At the TASK level, V_O near the HfO<sub>2</sub>/GaAs(110) interface (5.4 Å into amorphous HfO<sub>2</sub> from interface 1, the upper GaAs(110) face against HfO<sub>2</sub>, site bonded to 3 Hf) (remark: one site in one model; not converged with the cell's size; a lower structure may be missing; the same calculation in HSE06 missed its lab check) shows a defect effective U parameter centered on charge state +1 of 0.12 eV. At the DLPNO-CCSD(T)/CBS//B3LYP-D4 plus ωB97M-V/SMD solvation with no outer waters level, the aqueous half-reaction [TeOF2(OH)3]⁻ + 2 H⁺ + 2 e⁻ ⇌ [TeF2(OH)3]⁻ + H2O (remark: the same calculation in ωB97M-V/SMD missed its lab check; the method's mean absolute error on like measurements is 0.29 V) shows a standard potential E° vs. SHE of 0.98 V.